Computed values

Q: What does r2SCAN+rVV10 give for the etch step (*N)2TiF2 + HCl(g) → (*N)TiClF2 + *NH (HCl breaking the Ti-N back bond; once the site has reacted with 1 HF; Ti in place of the reacting Si atom; the site also has a dative bond to *NH2) on β-phase Si3N4 (0001) surface functionalized with NH2 at 6.0 groups/nm² and NH at 6.0 groups/nm² (1.50 nm² cell) (remark: charges from the smooth valence density)?
A: The total Bader charge of the atoms that came from the gas (after the step, with any gaseous product gone) is -0.17 e.

Task: estimate the r2SCAN+rVV10 result for the reaction CBr4(g) → CBr3* + Br* (dissociative adsorption; CBr3 goes to the N atom and Br to the Al atom) at two bonded surface atoms (bare Al and bare N) on clean AlN(11-20) (1.07 nm² cell) (remark: charges from the smooth valence density).
Answer: total Bader charge of the atoms that came from the gas (after the step, with any gaseous product gone) -0.68 e